First-principles data

TASK gives oxygen vacancy with incorporated sulfur near the interface between amorphous Al2O3 and the amorphous InGaZnO4 beneath it (6.4 Å deep in a-InGaZnO4, measured from interface 1) (remark: one site in one model; its depth differs with its charge; the same calculation in HSE06 missed its lab check) a (+2/0) charge transition level above the a-InGaZnO4 VBM of 1.25 eV.
TASK gives a V_O + NH complex near the a-SiO2/a-InGaZnO4 interface (6.4 Å deep in a-InGaZnO4, measured from interface 1) (remark: one site in one model; a metastable level in HSE06; the passivant doesn't stay bonded at the defect; includes a wider rearrangement of the stack; an unsure charge correction; the same calculation in HSE06 missed its lab check) a (+2/+1) charge transition level above the a-InGaZnO4 VBM of 1.08 eV.